- S at the coincidence interface of Mo(110) with N-terminated TiN(111), substituting on the most compressed Mo site, one solute atom per 0.98 nm², matched at 14:13 surface cells, rotated by 0.8°, TiN strained by 0.2% and -2.7%: DFT-r2SCAN (remark: not checked against measurements; an idealized interface, with no sites tried inside the TiN) segregation energy relative to a substitutional site in bulk Mo (negative = favorable segregation) -0.36 eV
- Re at the Mo(110)/β-Si3N4(0001) coincidence interface, areal solute density 1/1.05 nm⁻², commensurate 15:2 surface cells, θ = 19.5°, ε(Si3N4) = 3.6%, 1.5%: DFT-r2SCAN (remark: not checked against measurements; an idealized interface, with no sites tried inside the Si3N4) segregation energy at the most stable site, relative to a substitutional site in bulk Mo (negative = favorable segregation) -0.45 eV
- Mo (bcc) grain boundary (Σ3, twist, (110) plane) with Ag solute, solute coverage of one atom per 0.84 nm²: DFT-PBEsol (remark: the same calculation in r2SCAN missed its lab check) segregation energy at the most stable site, relative to a substitutional site in bulk Mo (negative = favorable segregation) -0.30 eV
- Al atom at the Mo/Ta coincidence interface with Mo(110) ∥ bcc Ta(110), substituting on the most compressed Mo site, one solute atom per 0.63 nm², matched at 9:8 surface cells, rotated by 19.5°, Ta strained by 1.1% and 1.1%: DFT-r2SCAN (remark: not checked against measurements; an idealized interface, with no sites tried inside the Ta; an atom of the conductor has entered the other material) segregation energy relative to a substitutional site in bulk Mo (negative = favorable segregation) 0.13 eV
- Sn at the coincidence interface of Mo(110) with O-terminated α-quartz SiO2(0001), one solute atom per 1.19 nm², matched at 17:6 surface cells, rotated by 4.7°, SiO2 strained by -0.9% and -4.3%: DFT-r2SCAN (remark: not checked against measurements; an idealized interface, with no sites tried inside the SiO2; the partner has distorted) segregation energy at the most stable site, relative to a substitutional site in bulk Mo (negative = favorable segregation) -0.70 eV
- Mg at the coincidence interface of Mo(110) with Ru(0001), one solute atom per 1.05 nm², matched at 15:16 surface cells, rotated by 24.7°, Ru strained by 3% and 0.9%: DFT-r2SCAN (remark: not checked against measurements; an idealized interface, with no sites tried inside the Ru) segregation energy at the most stable site, relative to a substitutional site in bulk Mo (negative = favorable segregation) -0.40 eV